r²SCAN with HSE06 band edges gives a zinc vacancy in defect chalcopyrite zinc gallium sulfide (defect formation energy minimized over growth conditions) (remark: further charges may be stable) a defect formation energy E^f for a mid-gap Fermi level of 0.95 eV.
r2SCAN predicts that the (001) face of CaMg4Ag (Pmma) (Ca-terminated, with 2 Mg beneath) has a surface energy of 0.70 J/m^2.
PBE0 gives the complex formed by an oxygen vacancy and a substitutional fluorine impurity at the oxygen site in cubic scandium(III) oxide (Ia-3) a binding energy Eb (positive if bound) for F_O^+ + V_O^2+ -> (F_O–V_O)^3+ of -0.43 eV, a binding energy Eb (positive if bound) for F_O^+ + V_O^+ -> (F_O–V_O)^2+ of -0.22 eV, a binding energy Eb (positive if bound) for F_O^+ + V_O^0 -> (F_O–V_O)^+ of 0.02 eV, a binding energy Eb (positive if bound) for F_O^0 + V_O^0 -> (F_O–V_O)^0 of 0.23 eV and a binding energy Eb (positive if bound) for F_O^- + V_O^0 -> (F_O–V_O)^- of 0.17 eV.
HSE06 gives the (10-10) face of Sr2H3I (P-3m1) (terminated by a half-occupied layer of HI, with SrH beneath, from the bulk band edges) a conduction band minimum below the vacuum level of 1.85 eV.
r²SCAN with HSE06 band edges predicts that a substitutional lithium impurity at the magnesium site in CuMg2GaS4 (I-42m) (defect formation energy minimized over growth conditions) (remark: further charges may be stable) has a formation energy at the VBM for charge state 0 of 0.75 eV and a formation energy at the VBM for charge state -1 of 1.48 eV.
r2SCAN predicts that the (100) face of Nb2Si (Pnma) (terminated by a half-occupied layer of Si, with Nb beneath) has an out-of-plane displacement of outer silicon atoms (positive away from the slab centre) of -0.12 angstrom.
r²SCAN+rVV10 with HSE06 band edges predicts that Li on Zn's site in CdZnTe2 (Cm) (site 2a at 0.49 0 0.49, in the growth that favours it most) has a formation energy at the VBM for charge state 0 of 0.71 eV and a formation energy at the VBM for charge state -1 of 0.77 eV.
r²SCAN with HSE06 band edges predicts that a substitutional nitrogen impurity at the oxygen site in Sr3ZnPdO6 (R-3c) has a ZPL (h⁺ capture at q = -1) of 2.15 eV, a relaxation energy E_rel (hole capture, initial charge -1) of 0.68 eV, a mean phonon energy Eph for capture of a hole by the -1 charge state of 47 meV, a Huang–Rhys factor S (lower bound, hole capture, q = -1) of 14.5, a classical activation barrier to radiationless hole capture at a centre of charge -1 of 0.80 eV and an emission maximum assuming radiative hole capture by a center of charge -1 of 1.47 eV.